Simulation summary

At the LAK on r²SCAN geometries level, a Ga atom (bonded to 4 O; 3.86 Å from the defect) at interstitial H (charge -1; as a hydroxyl; nearest metals Ga at 2.4 Å, Ga at 2.5 Å, Zn at 2.5 Å, Zn at 3.2 Å and In at 3.4 Å) in InGaZnO4 in a low-density amorphous state at 4.75 g/cm³ (remark: such values missed their lab check; a learned potential made the glass; metals trap two of the electrons, and in HSE06 such forms are almost never as stable as charge +1; includes a lasting rearrangement of the glass) shows a ⁷¹Ga NMR quadrupolar coupling parameter C_Q of 26.9 MHz.